- alpha-Al2O3, point defect Rh(i), charge 0, spin 1/2, about C1 symmetry, nucleus: Al with 6 O at 1.85 to 1.97 Å, 3.99 Å from the atom with the most spin: r2SCAN on HSE06 geometries quadrupole coupling constant CQ(²⁷Al) 1.71 MHz, Voronoi atomic spin population ρ 0.005 electrons
- wurtzite AlN, (Mg(Al) + H(i)) complex, charge -1, spin 1/2, about Cs symmetry, nucleus: Al with 4 N at 1.84 to 1.91 Å, 3.9 Å from the atom with the most spin, mean of 2 alike: PBEsol on HSE06 geometries (remark: this charge is never the stable one) quadrupole coupling constant CQ(²⁷Al) -3.63 MHz, Voronoi atomic spin population ρ 0.017 electrons